DFT results

rSCAN predicts that a (11-20) slab of B2NP [#160] (7.2 Å film) has an E_vac − E_VBM of 5.3 eV. PBEsol+D3(BJ) gives a (0001) slab of beta-silicon nitride [#176] (7.2 Å film) an E_vac − E_VBM of 5.7 eV. rSCAN gives a (0001) slab of 4H-germanium (13.3 Å film, hydrogen-capped) an E_vac − E_VBM of 4.6 eV. HSE06 predicts that a sheet of BiAgPCl (under +1% of biaxial strain in its plane) (remark: doubtful) has an E_vac − E_VBM of 4.3 eV.